DFT results

Mg12Sc (space group I4/mmm, no. 139)
functional: PBEsol
electronic density of states near the Fermi level (within about 0.4 eV): 0.481 states/eV per atom

FeNi6(10-11) surface (space group R-3, no. 148), slab thickness = 4.1 Å
functional: PBEsol
computed E_gap: 0.00 eV

Cu3SbTeSe3 (space group Cm, no. 8)
functional: PET-OMAD-S (machine-learned potential)
transverse acoustic velocity vT in polycrystalline form: 1.728 km s⁻¹
Debye temperature ΘD from the average sound velocity: 202.9 K

ScAg2Zn (space group P4mm, no. 99)
functional: N12
electronic density of states near the Fermi level (within about 0.2 eV): 0.699 states/eV per atom
mean carrier speed at the Fermi energy: 3.606 10⁵ m/s

Mg3Au4Sn (space group Im-3m, no. 229), Ga-for-Sn substitution (GaSn), 1 out of 4
functional: TM
remark: doubtful: it includes the strain energy of another functional's geometry
substitution energy: -0.28 eV

Ca4PbGeO8 (space group Cmmm, no. 65)
functional: HSE06
formation energy from the elements: -2.24 eV atom⁻¹

Cu4Te2S (space group P21/m), neutral Cu vacancy (site 2 of 3), 28-atom cell, from the pure elements
functional: PET-OMat-S (machine-learned potential)
formation energy E_f: 0.50 eV

MoNi2Si2 (space group P4/mbm, no. 127)
functional: PBEsol
c33: 389.2 GPa
c44: 102.3 GPa
Hill-averaged Poisson ratio: 0.280
polycrystalline longitudinal sound velocity: 7.172 km s⁻¹
transverse acoustic velocity vT in polycrystalline form: 3.965 km s⁻¹
Debye temperature ΘD from the average sound velocity: 578.0 K

TaV5W6(001) surface (space group Immm, no. 71), slab thickness = 19.6 Å
functional: r²SCAN+SOC
remark: doubtful: it includes the strain energy of another functional's geometry
surface formation energy: 3.20 J/m^2

NbW2AlN4 (space group P3m1)
functional: PBEsol
remark: without LO-TO splitting
highest-frequency Γ mode without LO–TO splitting: 753 cm-1

LaCr2Si2C (space group P4/mmm, no. 123), Mo-for-Cr substitution (MoCr), 1 out of 8
functional: HSE06
electronic density of states near the Fermi level (within about 0.4 eV): 0.288 states/eV per atom
spin polarization near EF: 16.96 %
net spin magnetization integrated over the cell: 15.52 Bohr magnetons
largest atomic spin magnetic moment: 2.283 Bohr magnetons

ZrTeS4, Sb-for-Te substitution (SbTe) in a sheet, 1 out of 6
functional: WC
remark: doubtful: it includes the strain energy of another functional's geometry
substitution energy: -0.45 eV

Nb3Ag2(110) surface (space group I4/mmm, no. 139), slab thickness = 4.7 Å
functional: PET-MAD-S 1.6 (machine-learned potential)
surface formation energy: 1.70 J/m^2

La2CuSi (space group R3m, no. 160)
functional: PET-OMAD-S (machine-learned potential)
remark: doubtful: it relaxed to a cell whose proportions differ from the given one's by over 8%
average volume per atom: 21.7 Å3/atom

SrCaRhGa (space group R3m), (11-20) surface, 4.3 Å film
functional: HSE06
remark: doubtful
electronic density of states near the Fermi level (within about 0.2 eV): 0.513 states/eV per atom

HfTiV2O8 (space group Pm, no. 6)
functional: PET-OMat-S (machine-learned potential)
B0: 82 GPa

Ca5Ir3S12 (space group P-62m, no. 189)
functional: PBEsol
c33: 151.9 GPa
c44: 29.69 GPa
maximum zone-centre vibrational frequency of the computational cell: 345.7 cm-1
Hill-averaged Poisson ratio: 0.352
polycrystalline longitudinal sound velocity: 4.329 km s⁻¹
transverse acoustic velocity vT in polycrystalline form: 2.071 km s⁻¹

Y4Zr4BiSb3 (space group Amm2, no. 38)
functional: PET-OMat-S (machine-learned potential)
Hill shear modulus: 39.10 GPa
polycrystalline Young's modulus (Hill): 100.5 GPa
maximum zone-centre vibrational frequency of the computational cell: 211.1 cm-1
ΔH_mix relative to YZrSb (I4/mmm) and YZrBi (I4/mmm): 1.273 meV/atom
Hill-averaged Poisson ratio: 0.285
polycrystalline longitudinal sound velocity: 4.317 km s⁻¹

Bi4P4Te3S (space group Pm, no. 6)
functional: r2SCAN
remark: doubtful: it includes the strain energy of another functional's geometry
formation energy from the elements: 0.05 eV atom⁻¹

CrMn2C (space group Cmcm, no. 63)
functional: PBEsol
electronic density of states near the Fermi level (within about 0.2 eV): 1.003 states/eV per atom
Hill shear modulus: 142.9 GPa
polycrystalline Young's modulus (Hill): 374.1 GPa
Hill-averaged Poisson ratio: 0.309
polycrystalline longitudinal sound velocity: 8.017 km s⁻¹
transverse acoustic velocity vT in polycrystalline form: 4.215 km s⁻¹

Sr3IrN3 (space group P6_3/m, no. 176), C-for-N substitution (CN), 1 out of 12
functional: HSE06
substitution energy: 1.28 eV

TaPt2S2Se4 (space group Cm), neutral S vacancy (next to 2 Pt and 1 Ta), 27-atom cell, from the pure elements
functional: HSE06+D3(BJ)
remark: doubtful: it includes the strain energy of another functional's geometry
formation energy E_f: 2.19 eV

Zr2BiO2 (space group I4/mmm)
functional: SevenNet-l3i5 (machine-learned potential)
lowest optical phonon frequency at Γ (imaginary shown as negative): 80.91 cm-1

Lu2PbCl2 (space group R-3m, no. 166), free-standing 2D crystal, 2-layer-thick film
functional: rVV10
workfunction: 3.51 eV